Calculated properties

ZnO in F-43m, (110) surface, 11.3 Å film by r²SCAN => γ_surf 1.2 J/m2
Mo2WS6 in Cm, no. 8, neutral missing S atom (v_S) (site 4 of 6), 27-atom cell by PBE+D3(BJ) => average outward breathing displacement of the defect's nearest neighbours -0.018 Å, maximum host-atom displacement Δr_max 0.073 Å
PbSnSTe in R3m, no. 160 by HSEsol => theoretical lowest direct band-gap energy E_dir 0.594 eV
TiZrPb2O6 in Pmm2, no. 25, P replacing O (P_O) (next to 2 Zr), 8.33% P by PBEsol+U (remark: doubtful) => total magnetic moment per cell 0.958 μB
Sn2SiGe3 in Cmc2_1, no. 36 by PET-MAD-S 1.6 (machine-learned potential) => polycrystalline P-wave velocity 4.572 km/s, vt (polycrystal) 2.688 km/s, θD from the mean sound velocity 299.1 K
ZnMg2Cl6 in C2/m, no. 12, sheet, 1 layer by r2SCAN+D3(BJ) => CBM depth below vacuum 2.7 eV
ZrCaSi2, (010) film, about 8 Å thick (on the ordered crystal's own axes) by LDA => theoretical bandgap 0.0 eV
HfSSe in P2_1/m, no. 11, sheet, 2 layers by PBE+D3(BJ) => average nearest-neighbour interatomic distance 2.575 Å, thickness t measured between outermost atomic centres 9.228 Å, average interlayer distance d 6.005 Å
Li2VAlO4 in Pmmn, (100) surface, 10.1 Å film by HSE => maximum spin magnetic moment on a single atom 1.473 μB
3R-NbS2 in R3m by MACE-MPA-0 (machine-learned potential) (remark: doubtful: it includes the strain energy of another functional's geometry) => ΔHf -1.0 eV atom⁻¹ [experiment: NbS2 (phase not stated): formation enthalpy = -356 kJ/mol (298.15 K)]
Gd2O3, (0001) film, about 12 Å thick, with Se for the outermost O by GGA-PBEsol => average nearest-neighbour interatomic distance 2.456 Å, thickness t measured between outermost atomic centres 11.99 Å, distance from a substituted site to the nearest host atom in the film 2.696 Å
Bi3SbTe6 in Pm, sheet, 1 layer by PBE+D3(BJ) => average nearest-neighbour interatomic distance 3.051 Å, thickness t measured between outermost atomic centres 7.554 Å, lattice parameter a 4.311 Å, lattice constant b 7.482 Å
NaCl-type BaS(110), 4.4 Å film by WC (remark: doubtful: it includes the strain energy of another functional's geometry) => γ_surf 0.6 J/m2
In3Ga5Te2Se2S4 in P3m1 by PBE+D3(BJ) => ΔHf -0.5 eV atom⁻¹
Sn3CuO4 in Pmm2, no. 25, neutral missing Sn atom (v_Sn) (site 2 of 2), 32-atom cell, from the pure elements by MACE-MPA-0 (machine-learned potential) (remark: doubtful: it includes the strain energy of another functional's geometry) => E_form 2.1 eV
Ga5P4As in Cm, no. 8 by GGA-PBE => lattice parameter a 6.800 Å, lattice constant b 3.930 Å, lattice parameter c 16.19 Å, ρ_calc 4.242 g/cm3, average nearest-neighbour interatomic distance 2.392 Å, mean As–neighbor distance (4 nearest neighbors) 2.446 Å
PtFe3, (111) film, about 9 Å thick, with Cu for the outermost Fe by GGA-PBE => maximum spin magnetic moment on a single atom 2.849 μB
NbTaY6O14 in C2/m, no. 12 by GGA-PBEsol => hole eff. mass (directional harmonic avg.) 1.761 m0
NiPtGe2(010) in Pmc2_1, no. 26, 12.1 Å film by GGA-PBE => work function φ 4.7 eV
Zr3N2 in R-3c, no. 167 by GGA-PBEsol => volume 14 Å3/atom
AlInN2 in P3m1, no. 156, C replacing N (C_N) (next to 4 Al), 25% C by GGA-PBE => theoretical E_LUMO − E_HOMO 0.000 eV
beta-Mg2SiO4, neutral missing Mg atom (v_Mg) (site 2 of 3), 28-atom cell, from the pure elements by GGA-PBE (remark: doubtful: it includes the strain energy of another functional's geometry) => E_form 8.6 eV
Ni, (0001) film, about 10 Å thick, with Co for the outermost Ni by GGA-PBEsol => magnetic moment 1.1 Bohr magnetons per atom
NiFe4(110) in I4/m, no. 87, 13.3 Å film by GGA-PBEsol => magnetic moment 2.3 Bohr magnetons per atom